When an O atom (bonded to 4 In; 3.83 Å from the defect) at interstitial H (charge -1; as a hydroxyl; nearest metals Ga at 2.6 Å, Zn at 2.6 Å, Zn at 2.7 Å, In at 3.0 Å and Ga at 3.2 Å) in InGaZnO₄ in the amorphous phase is calculated with HSE06 on r²SCAN geometries (remark: such values missed their lab check; a learned potential made the glass; it may ionize in a larger cell; metals trap two of the electrons, and in HSE06 such forms are almost never as stable as charge +1; includes a lasting rearrangement of the glass), the quadrupole coupling C_Q of ¹⁷O is -1.77 MHz.

We ran optB86b-vdW on r²SCAN geometries on a Na interstitial defect (Naᵢ) in pentatitanium trisilicide (Ti₅Si₃) [P6₃/mcm, no. 193] (remark: not checked against measurements) and found that its solution energy (against bulk Na) is 3.51 eV.

When h-BN-like AlN with 4.17% Lu substitution on the cation sublattice, layers constrained to be planar (stress-free, Al₄₆Lu₂N₄₈ SQS supercell, one configuration) is calculated with r²SCAN+rVV10, the mean Bader charge of Al is 2.52 e, the mean Bader charge of Lu is 1.92 e and the mean Bader charge of N is -2.50 e.

We ran DLPNO-CCSD(T)/CBS//B3LYP-D4 plus ωB97M-V/SMD solvation on the reaction in which H₂O₂ in water oxidizes the germanium–silicon bond of the SiGe model cluster GeH₂(SiH₃)-SiH₃ (3 extra explicit H2O, [etchant] = 1 M, one-step oxidation, not the lowest path found) (remark: this method missed its lab check; ωB97M-V's barriers for Ge and SiGe are far above those from measured etch rates) and found that its Gibbs energy barrier at 25 °C (largest rise from the reactants or any minimum reached first) is 142.0 kJ/mol.

We ran DFT-r2SCAN on F on O's site in amorphous In-Ga oxide (In:Ga = 1:2) (at an O site originally bonded to Ga at 1.82 Å, In at 2.10 Å, In at 2.21 Å) (remark: a learned potential made the glass; not checked against measurements; one site in one model) and found that its reaction energy of filling the O vacancy (negative if favourable) (from ½F2, charge 0 when empty and +1 when filled, Fermi level at the conduction band minimum) is -4.71 eV and its reaction energy of filling the O vacancy (negative if favourable) (from ½F2, charge +2 when empty and +1 when filled, Fermi level at the conduction band minimum) is -4.91 eV.

When heavily Al-doped Si₃Ge (P-4m2) with 2.08% substitution on the Si sublattice (7.5×10²⁰ cm⁻³) (ordered alloy, periodic array of neutral dopants, site beside 2 Si and 2 Ge, at the undoped r2SCAN lattice, site symmetry mm2) is calculated with DFT-r2SCAN (remark: the same calculation in HSE06 missed its lab check; another form is close in energy, and other methods may prefer it), the change from spin-orbit coupling in the optical effective mass (undoped host with as many holes in rigid bands) is 5 %.

We ran r²SCAN+rVV10 on one N2 molecule in amorphous SiO₂ (densified) (lowest-energy interstitial site of one cell, centre 2.47 Å from the nearest pristine host atom, shortest contact with the host N···O 2.67 Å, static configuration) (remark: the glass is a bond-switching model) and found that its Bader charge of the molecule is -0.03 e, its bond length in the molecule is 1.112 Å, its largest displacement of an atom of the glass is 0.24 Å and its strain energy of the glass is 0.12 eV.

We ran harmonic transition-state theory on r²SCAN+rVV10//rev-vdW-DF2 on the dissociation of adsorbed BH₂F into adsorbed BHF and H on Rh(111) (remark: the same calculation in rev-vdW-DF2 missed its lab check on barriers; the path may rise further; only an estimate, as no saddle converged; the slab's lower magnetic state isn't used; further bonds break past the saddle) and found that its log10 of the forward rate constant in s⁻¹ (200 °C) is 12.1, its log10 of the forward rate constant in s⁻¹ (300 °C) is 12.1, its log10 of the forward rate constant in s⁻¹ (400 °C) is 12.1, its log10 of the backward rate constant in s⁻¹ (300 °C, per site at unit coverages) is 0.8 and its log10 of the reaction probability per collision from the gas (300 °C) is -0.6.

When the Sc + Sn system (two neutral atoms in free space) (ΔE = E_pair − ΣE_atom, lowest electronic state identified) is calculated with scalar-relativistic r²SCAN (remark: not checked against measurements), the interaction energy (0.25 Å apart) is 10768.6 eV, the interaction energy (0.3 Å apart) is 7031.1 eV, the interaction energy (0.35 Å apart) is 4737.6 eV, the interaction energy (0.4 Å apart) is 3323.2 eV, the interaction energy (0.45 Å apart) is 2409.0 eV and the interaction energy (0.5 Å apart) is 1798.0 eV.

When Si–O bond cleavage in SiH(OH)₂–OSiH₃ (HSQ cluster model) by HF₂⁻ in aqueous solution (1 M etchant, 3 more waters treated explicitly, associative channel) is calculated with ωB97M-V/SMD//B3LYP-D4 (remark: this method missed its lab check), the gas-phase electronic part of the Gibbs energy barrier at 25 °C is -94.6 kJ/mol, the continuum solvation part of the Gibbs energy barrier at 25 °C is 64.2 kJ/mol, the zero-point part of the Gibbs energy barrier at 25 °C is 12.5 kJ/mol, the thermal enthalpy part of the Gibbs energy barrier at 25 °C is -1.7 kJ/mol and the entropic (-TΔS) part of the Gibbs energy barrier at 25 °C is 55.7 kJ/mol.

When gaseous SiO(OH) (name: hydroxooxosilicon) is calculated with ωB97X-D3(BJ), the shortest Si-O distance (center to ligand) is 1.525 Å, the longest Si-O distance (center to ligand) is 1.631 Å and the O-Si-O angle is 127 degrees.

We ran PBEsol on r²SCAN+rVV10 geometries on perovskite SrTiO₃ with 2 substitutional La_Sr and 1 V_Sr in 8 formula units (lowest-energy configuration found, zero stress, space group P4̄m2, pseudocubic axes with a ≤ b ≤ c) (remark: this method missed its lab check) and found that its optical permittivity along a is 6.34, its optical permittivity along b is 6.34 and its optical permittivity along c is 6.39.

We ran r²SCAN on HSE06 geometries on a substitutional Ga impurity at the Al site (Ga_Al) in α-aluminum oxide [R3̄c, no. 167] (charge +1, spin 1/2, about C1 symmetry, nucleus: Al with 6 O at 1.85 to 1.97 Å, 3.33 Å from the atom with the most spin) (remark: the isotropic part lacks core polarization) and found that its isotropic ²⁷Al hyperfine coupling a is -9.16 MHz and its axial ²⁷Al hyperfine coupling b (A∥ = a + 2b) is 0.63 MHz.

When Al at the (11-21)[1-100] symmetric tilt grain boundary in hcp Ru (one solute atom per 0.84 nm²) is calculated with RPBE (remark: the same calculation in r2SCAN missed its lab check), the segregation energy from a substitutional site in bulk Ru (negative if bound) (most stable site) is -0.53 eV.

We ran PBEsol (partly with r²SCAN force constants) + T-matrix and Boltzmann transport on a substitutional Sb impurity at the Ga site (Sb_Ga) in monoclinic gallium(III) oxide (1 × 10²⁰ charge-neutral defects per cm³ on octahedral gallium sites, mean over crystal directions) (remark: the same calculation in r2SCAN missed its lab check; probably a little high, from the phonon mesh) and found that its reduction of the lattice thermal conductivity at 300 K is 26 % and its added thermal resistivity at 300 K is 21 m K/kW.

We ran rev-vdW-DF2 on SiF adlayer on the W(110) surface (1.14 nm² surface supercell) and found that its mean formation energy per adsorbate (12.3 per nm², against HF(g), SiH4(g) and H2(g)) is -2.27 eV.

We ran transition-state theory on HSE06-D3(BJ)//r²SCAN+rVV10 on the reaction Si-H* + MoCp2H2 → Si-MoH2(C5H5)* + CpH (MoCp2H2 = bis(cyclopentadienyl)dihydridomolybdenum) on Si(100) (2×1) reconstructed surface with every dimer atom capped by one H (lateral cell area 1.18 nm², under 10 Pa of gas) (remark: r2SCAN+rVV10 missed its lab check on sticking probabilities; a higher saddle may lie on the way; a lower path may exist; with estimated vibrations) and found that its Arrhenius activation energy of the reaction from the adsorbed state (250 °C) is 1.43 eV, its log10 of the rate constant of the reaction from the adsorbed state in s⁻¹ (250 °C) is -1.0, its log10 of the reverse rate constant in s⁻¹ (250 °C) is 9.1 and its log10 of the reaction probability per collision (250 °C) is -12.9.

We ran DFT-r2SCAN on interstitial Zn in a-SiCN:H with 21 at.% H (total cell charge +1, mean over cells of the lowest-energy site) (remark: this method missed its lab check; the glass is a bond-switching model; the guest binds to a flaw of the glass in some cells; charge or spin leaves the guest in some cells) and found that its distance from Zn to its nearest atom is 1.96 Å.

When scission of SiCl2CH3* into SiClCH3* and Cl* on the (100) face of the δ phase of Ni2Si terminated by Ni (axes b < a < c) is calculated with harmonic transition-state theory on r²SCAN+rVV10//rev-vdW-DF2 (remark: the same calculation in rev-vdW-DF2 missed its lab check on barriers), the log10 of the forward rate constant in s⁻¹ (200 °C) is 10.0, the log10 of the forward rate constant in s⁻¹ (300 °C) is 10.4, the log10 of the forward rate constant in s⁻¹ (400 °C) is 10.7 and the log10 of the backward rate constant in s⁻¹ (300 °C, per site at unit coverages) is 9.8.

We ran binary-encounter-Bethe (BEB) theory on Hartree-Fock orbitals with an ωB97M-V threshold on gaseous ZrCpMe2 (name: (cyclopentadienyl)dimethylzirconium) (remark: not checked against measurements; Hartree-Fock's electronic state may differ from DFT's) and found that its electron-impact ionization rate coefficient (Maxwellian electrons, kT = 2 eV) is 1.5e-15 m³/s, its electron-impact ionization rate coefficient (Maxwellian electrons, kT = 3 eV) is 8.1e-15 m³/s, its electron-impact ionization rate coefficient (Maxwellian electrons, kT = 5 eV) is 4e-14 m³/s and its electron-impact ionization rate coefficient (Maxwellian electrons, kT = 10 eV) is 1.7e-13 m³/s.

We ran scalar-relativistic LDA on the Zn + Pd system (two neutral atoms in free space) (classical trajectories on the repulsive branch of the lowest potential curve found, at the stated c.m. energy) (remark: not checked against measurements) and found that its momentum-transfer cross section (at 100 eV) is 4.21 Å², its momentum-transfer cross section (at 300 eV) is 2.67 Å², its momentum-transfer cross section (at 1000 eV) is 1.45 Å² and its momentum-transfer cross section (at 3000 eV) is 0.791 Å².

We ran PBEsol ΔSCF on r²SCAN+rVV10 geometries on a C atom (in C5MoO5; bonded to O and Mo; C-O 1.14 Å, C-Mo 2.00 Å; one of 2 alike) of reacted Mo(CO)6 (split into C5MoO5 (on Ir and O) and CO (on Ir)) on Ir(111)-(2×2) with 0.25 ML of O in fcc sites (at a coverage of 0.98/nm²) (remark: not checked against measurements; other products may be lower) and found that its core-level C 1s binding-energy shift (relative to C bonded to O and Mo in gaseous hexacarbonylmolybdenum, after adding the adsorbate-free surface's work function) is -1.92 eV.

When nickel atoms randomly occupying aluminum lattice sites in Ni₂Al₃ intermetallic [P3̄m1, no. 164] (concentration 5% on the aluminum sublattice, 3.0 per 100 sites overall, frozen ions, orientationally averaged) is calculated with r²SCAN + Kubo-Greenwood on PBEsol geometries (remark: not checked against measurements; over 15% unsure, as the sampled cells differ), the residual resistivity is 41.7 μΩ cm and the residual resistivity per defect concentration is 14 μΩ cm per % of sites.

We ran DFT-r2SCAN on a Zn atom (neighbours O at 1.97, 1.99, 2.04 and 2.11 Å; nearest metal In at 3.13 Å; 3.66 Å from the defect) at an O vacancy (charge +2; the missing O was bonded to 3 In; nearest metals In at 1.9 Å, In at 2.1 Å, In at 2.6 Å, Zn at 2.9 Å and Zn at 3.3 Å) in amorphous In-Zn oxide (In:Zn = 1:1) (remark: such values missed their lab check; a learned potential made the glass) and found that its quadrupole coupling C_Q of ⁶⁷Zn is 17.9 MHz and its field-gradient asymmetry η is 0.77.

When the reaction of adsorbed cyclo[CCHCH(O)CHCHCH] with adsorbed O to adsorbed cyclo[CCCH(O)CHCHCH] and OH on Mo(110) is calculated with rev-vdW-DF2 (remark: this method missed its lab check), the activation barrier from the separately adsorbed reactants is 1.92 eV.

When the reaction O(g) → O(surface) on initially bare Cu(111), after adsorbing 18.2 O per nm² (0.66 nm² cell) is calculated with r²SCAN+rVV10 (remark: this method missed its lab check; a rebuilt layer, which a real surface needn't reach; r2SCAN+rVV10's magnetism here may be an artefact), the mean reaction energy (from zero up to this coverage) is -4.38 eV.

We ran PBE0-D3(BJ)/SMD//B3LYP-D4 on the formation of SiF₂(OH)₂ and H₂ from H₂O and SiHF₂(OH) in aqueous solution (pure water as a continuum only, non-dissociated solutes at 1 mol/L) (remark: checked against only a few measurements) and found that its Gibbs energy of reaction at 25 °C is -79.9 kJ/mol.

When the reaction Mg(C5H5)2(g) + H* → MgC5H5* + C5H6(g) (exchange with a surface group; the molecule's C atom bonds to the surface group's H atom, and the rest of the molecule stays on the surface) at a surface Ga atom on H/Al₀.₂₅Ga₀.₇₅N(0001) (fractional H surface coverage 0.75, slab supercell with 1.04 nm² surface area per side) is calculated with RPBE//r²SCAN+rVV10 (remark: not checked against measurements; a higher saddle may lie on the way; a lower path may exist; crowded by its periodic images; one random arrangement of the alloy; other bonds change too), the activation barrier (from the start of the path) is 1.13 eV, the transition-state energy (relative to the separated reactants) is 1.47 eV and the reverse barrier (from the adsorbed products) is 0.26 eV.

We ran r²SCAN+rVV10 on initially bare MgO(100) with 11.4 O per nm² removed and 2 F put in place of each (surface unit cell of 1.41 nm²) (remark: a rebuilt layer, which a real surface needn't reach; the slab may be too thin) and found that its shift of the vacuum level from the unmodified surface (against the potential deep in the slab) is 1.04 eV.

We ran DD-PBE0 on HSE06 geometries on P on Ge's site next to a vacancy of Si in zinc-blende SiGe [F-43m] (an ordered alloy, charge -2, spin 1/2, about Cs symmetry, nucleus: P with 3 Si at 2.30 Å, part of the defect, 3.66 Å from the atom with the most spin) and found that its net spin on the atom (in its Voronoi cell) is 0.006 electrons.

We ran HSE06-D3(BJ)//r²SCAN+rVV10 on the reaction InCl(g) → InCl* (adsorption of a growth species) on GaP(001)-(2×2):H (one H on each dimer, 1.18 nm² cell) (remark: not checked against measurements) and found that its adsorption energy (negative if bound) is -1.03 eV.

When the K + Pb system (two neutral atoms in free space) (lowest-lying state found, rV(r)/(Z_1Z_2) in atomic units) is calculated with scalar-relativistic r²SCAN (remark: not checked against measurements; lacks spin-orbit coupling, which matters here), the screening function (1.6 Å apart) is 0.00150, the screening function (1.8 Å apart) is 0.000836, the screening function (2 Å apart) is 0.000459, the screening function (2.2 Å apart) is 0.000226, the screening function (2.4 Å apart) is 5.34e-05 and the screening function (2.6 Å apart) is -6.06e-05.